DFT results

Formula  Symmetry  Functional  Mean atoms-in-molecules (AIM) charge on Ti [e]  Mean atoms-in-molecules (AIM) charge on Pt [e]  Mean atoms-in-molecules (AIM) charge on Cu [e]  Mean atoms-in-molecules (AIM) charge on Au [e]  Mean atoms-in-molecules (AIM) charge on Zn [e]
Ti2PtCu2AuZn2  P-4m2  DFT-r2SCAN  1.50  -1.57  -0.30  -1.35  0.26